Calculated properties

formula, system, theory, remark, result
hydrogen interstitial (H_i) in a-In-Mg-Zn-O with In:Mg:Zn = 3:1:2, site average, HSE06 hybrid DFT, a learned potential made the glass; not checked against measurements, "lowest single-hop barrier (charge +1, the proton moves to another O) 0.53 eV"
oxygen interstitial (O_i) in a-In-Ga-Zn-O with In:Ga:Zn = 2:3:1, site average, HSE06 (relaxed in HSE06), a learned potential made the glass; not checked against measurements; it may sooner change its charge at most sites; a lower hop is often missed, "lowest single-hop barrier (charge 0, the O-O bond passes to another pair of O) 1.42 eV"
O-vacancy defect in a-Al-Sn-Zn-O of metal composition Al:Sn:Zn = 1:2:4 (atomic), site average, DD-PBE0, a learned potential made the glass; not checked against measurements; in r2SCAN it would probably ionise first at most sites; a larger cell would probably lower r2SCAN's barrier at some sites, "lowest single-hop barrier (charge 0, the vacancy moves) 1.58 eV"
interstitial H in amorphous In-Si-O with an In/Si atomic ratio of 14/1, "site-averaged (3 sites), 1 In around each site", HSE06 hybrid DFT, a learned potential made the glass; not checked against measurements; in r2SCAN it would probably ionise first at some sites, "lowest single-hop barrier (charge -1, H moves among the metals) 0.78 eV"
"O vacancy filled by one H in amorphous In-Sn-Zn oxide, In:Sn:Zn atomic ratio 4:1:1", site average, DD-PBE0, a learned potential made the glass; not checked against measurements; in r2SCAN it would probably ionise first at some sites, "lowest single-hop barrier (charge +1, H moves among the metals) 1.49 eV; lowest single-hop barrier (charge +1, from H on metal to a hydroxyl) 0.97 eV"
interstitial F in amorphous In-Zn-O with an In/Zn atomic ratio of 1/1, site average, r2SCAN meta-GGA, a learned potential made the glass; not checked against measurements; a lower hop is often missed; one hop doesn't show how mobile it is, "lowest single-hop barrier (charge -1, F moves to another place) 0.96 eV"
Cl_O in amorphous Ga-Zn oxide (Ga:Zn = 1:1), site average, HSE06 hybrid DFT, a learned potential made the glass; not checked against measurements; a lower hop is often missed; one hop doesn't show how mobile it is, "lowest single-hop barrier (charge +1, Cl moves to another place) 1.60 eV"
O-site vacancy in the amorphous phase of SnO₂, "3-site average, local environment of the O site: 2 Sn", HSE06 hybrid DFT, a learned potential made the glass; not checked against measurements, "lowest single-hop barrier (charge +2, the vacancy moves) 1.11 eV"
interstitial O in amorphous In-Ga oxide (In:Ga = 3:1), mean over sites, DD-PBE0, a learned potential made the glass; not checked against measurements; it may sooner change its charge at most sites; a lower hop is often missed, "lowest single-hop barrier (charge 0, the O-O bond passes to another pair of O) 1.48 eV"
Cl_O in amorphous In-Ga oxide (In:Ga = 1:2), site average, DD-PBE0, a learned potential made the glass; not checked against measurements; a lower hop is often missed; one hop doesn't show how mobile it is, "lowest single-hop barrier (charge +1, Cl moves to another place) 2.00 eV"
F on O's site in amorphous InGaZnO4, mean over 3 sites with 2 In + 1 Ga around the defect's anion, HSE06 hybrid DFT, a learned potential made the glass; not checked against measurements; a lower hop is often missed; one hop doesn't show how mobile it is; the sites that gave a value needn't be typical, "lowest single-hop barrier (charge +1, F moves to another place) 1.90 eV"
interstitial H in amorphous In-Ta-O with an In/Ta atomic ratio of 5/1, site average, r2SCAN meta-GGA, a learned potential made the glass; not checked against measurements, "lowest single-hop barrier (charge +1, the proton moves to another O) 0.59 eV"